DFT results

Na2LaCeSe4 [P2/m] | r²SCAN+rVV10 | shortest Ce–Se bond length 2.98 Å | shortest La–Se bond length 3.00 Å | shortest Na–Se bond length 3.05 Å
CaMnCoSi2 [I-4m2] | r²SCAN | elastic constant C$_{11}$ 164 GPa | elastic constant C$_{12}$ 19.2 GPa | elastic constant C$_{13}$ 63.6 GPa | elastic constant C$_{33}$ 180 GPa | elastic constant C$_{44}$ 80.6 GPa | elastic constant C$_{66}$ 78.5 GPa
TaI$_2$Br$_5$ [No. 107] | r²SCAN+rVV10 | μ_I 0.19 Bohr magnetons
Tl$_2$AgCrBr$_6$ [No. 14] | r²SCAN+U+rVV10 | electron occupation of the 6s subshell per thallium atom 2.0 | occupied Tl 6s band center relative to the valence band maximum -3.40 eV | electron occupation of the 6p subshell per thallium atom 0.8 | electron occupation of the 4d subshell per silver atom 9.9 | occupied Ag 4d band center relative to the valence band maximum -2.41 eV | electron occupation of the 3d subshell per chromium atom 4.5
HfCoGe$_2$ [No. 129] | r²SCAN | Co spin moment magnitude (with SOC) 0.90 Bohr magnetons
Ca$_5$AuGa$_2$ [No. 140] | r²SCAN | NN Ga–Ga separation 2.50 Å | shortest Ca–Ga bond length 3.14 Å | shortest Ca–Au bond length 3.29 Å
Hf$_2$ZrCo [No. 123] | r²SCAN | bare conduction-electron plasma energy E$_p$ 4.27 eV | minimum unscreened ħω_p over polarizations 3.84 eV | lowest plasmon energy ħω_pl 9.38 eV | localized surface plasmon resonance quality factor −ε$_1$/ε$_2$ at 633 nm 0.06 | solar absorptance α$_s$ (opaque) 41 % | daylight transmission at 10 nm thickness 23 %
LaAuTeS [Pbcm] | r²SCAN+rVV10 | V/N 25.1 Å3/atom
Y$_2$ScAlN [No. 123] | r²SCAN | electron occupation of the 2p subshell per nitrogen atom 4.2 | occupied N 2p band centre relative to E$_F$ -4.12 eV
MnRh$_2$Ir [No. 123] | r²SCAN | interband part of Im ε(ω) at a photon energy of 0.5 eV 196 | interband part of Im ε(ω) at a photon energy of 0.75 eV 100 | interband part of Im ε(ω) at a photon energy of 1 eV 71 | interband part of Im ε(ω) at a photon energy of 1.25 eV 56 | interband part of Im ε(ω) at a photon energy of 1.5 eV 44 | interband part of Im ε(ω) at a photon energy of 2 eV 32
SmPtF7 [P21/c] | r²SCAN | Bader partial charge averaged over Sm sites 2.45 e | Bader partial charge averaged over Pt sites 2.10 e | Bader partial charge averaged over F sites -0.65 e
Pd$_2$BiSb [No. 57] | r²SCAN | mean Bader basin volume V$_{Bader}$ of Pd 19.1 Å3 | mean Bader basin volume V$_{Bader}$ of Bi 25.4 Å3 | mean Bader basin volume V$_{Bader}$ of Sb 22.8 Å3
HgGeF$_6$ [No. 148] | r²SCAN | electron occupation of the 2p subshell per fluorine atom 5.6 | occupied F 2p band center relative to the valence band maximum -2.14 eV
MnPd$_5$Pt$_6$ [No. 71] | r²SCAN | DOS(E$_F$) 1.44 per eV per atom
ZnSc$_4$N$_3$ [No. 194] | r²SCAN | interband part of Im ε(ω) at a photon energy of 3 eV 5.4 | interband part of Im ε(ω) at a photon energy of 5 eV 6.5
La$_3$Ni$_2$Rh$_2$Si$_4$ [No. 71] | r²SCAN | electron occupation of the 4d subshell per rhodium atom 8.4 | occupied Rh 4d band centre relative to E$_F$ -2.56 eV | electron occupation of the 3p subshell per silicon atom 2.9 | occupied Si 3p band centre relative to E$_F$ -3.08 eV
Y2Ge2O7 [P43212] | r²SCAN | Bader partial charge averaged over Y sites 2.30 e | Bader partial charge averaged over Ge sites 2.48 e | Bader partial charge averaged over O sites -1.36 e
NbV$_2$Se$_6$ [No. 12] | r²SCAN+rVV10 | mean Bader basin volume V$_{Bader}$ of Nb 13.1 Å3 | mean Bader basin volume V$_{Bader}$ of V 9.9 Å3 | mean Bader basin volume V$_{Bader}$ of Se 27.4 Å3
NiZn$_3$ [No. 194] | r²SCAN (remark: metallic, and in good metals electrons carry most of the heat) | Pugh's ductility index (B/G) 2.69 | longitudinal sound velocity v$_L$ 4.88 km/s | shear-wave speed c$_s$ 2.43 km/s | average sound speed v$_{avg}$ 2.73 km/s | Debye temperature 349 K | κ$_{min}$ 1.0 W/(m K)
LaMg$_2$SnGe [No. 107] | r²SCAN | Fermi-level density of states g(E$_F$) in the presence of SOC 0.48 per eV per atom
Li$_8$NpS$_6$ [No. 148] | r²SCAN | μ_Np 2.93 Bohr magnetons
AuCu3-type ScIn$_3$ [No. 221] | r²SCAN | partial DOS of Sc 3d states at E$_F$ per eV and Sc atom 0.72 | partial DOS of In 5s states at E$_F$ per eV and In atom 0.16 | partial DOS of In 5p states at E$_F$ per eV and In atom 0.26
La$_{12}$MgAl$_3$ [No. 123] | r²SCAN | interband part of Im ε(ω) at a photon energy of 0.5 eV 58 | interband part of Im ε(ω) at a photon energy of 0.75 eV 42 | interband part of Im ε(ω) at a photon energy of 1 eV 45 | interband part of Im ε(ω) at a photon energy of 1.25 eV 41 | interband part of Im ε(ω) at a photon energy of 1.5 eV 36 | interband part of Im ε(ω) at a photon energy of 2 eV 26
Ca$_5$BC$_4$Cl$_3$ [No. 63] | r²SCAN shifted to the HSE06 gap | refractive index in the long-wavelength limit 2.11 | ε$_∞$ 4.47 | optical constant n at 589 nm 2.32 | long-wavelength birefringence 0.316 | birefringence Δn at 589 nm 0.616 | direct optical absorption onset E$_{onset}$ at 1 μm⁻¹ 2.41 eV
Ge2AsS2 [C2/m] | r²SCAN+rVV10 | electron occupation of the 4s subshell per germanium atom 1.7 | occupied Ge 4s band centre relative to E$_F$ -7.61 eV | electron occupation of the 4p subshell per germanium atom 2.1 | electron occupation of the 4s subshell per arsenic atom 1.7 | occupied As 4s band centre relative to E$_F$ -11.25 eV | electron occupation of the 4p subshell per arsenic atom 3.2
Ag3Co(NH3)2(CN)6 [C2/c] | r²SCAN+rVV10 shifted to the HSE06 gap | direct optical absorption onset E$_{onset}$ at 1 μm⁻¹ 4.85 eV | calculated absorption edge offset above E$_g$ 0.15 eV | direct optical absorption onset E$_{onset}$ at 10 μm⁻¹ 5.03 eV | linear absorption coefficient (direct transitions, 589 nm) 0.00 per μm | maximum theoretical PV efficiency for a 0.5-micrometer-thick absorber (direct absorption only) 0.0 %
ScIr$_3$B$_2$ [No. 191] | r²SCAN | (ρλ)_max (worst transport axis) 25.3 ×10⁻¹⁶ Ω m²
Zr$_2$Ru$_5$GaB$_2$ [No. 127] | r²SCAN | intraband plasma frequency 3.41 eV | RMS Fermi velocity 3.17 ×10⁵ m/s | ρλ 15.6 ×10⁻¹⁶ Ω m² | smallest principal plasma frequency 2.62 eV | maximum plasma frequency 4.59 eV | product of resistivity and electron mean free path along the most favourable axis 9.55 ×10⁻¹⁶ Ω m²
Eu$_2$YbAsCl$_3$ [No. 123] | HSE06 | calculated electronic band gap 0.67 eV
SrNiRhAs$_2$ [No. 129] | r²SCAN | wavelength at the reflectance minimum 440 nm | reflectance at the dip minimum 33 %
BiCuOSe [P4/nmm] | GW (G0W0@r²SCAN) | renormalisation factor Z at the valence-band maximum 0.72 | quasi-particle pole strength at the conduction band bottom 0.80
K$_4$Pa$_3$UN$_8$ [No. 166] | r²SCAN | CBM effective mass 8.70 m_e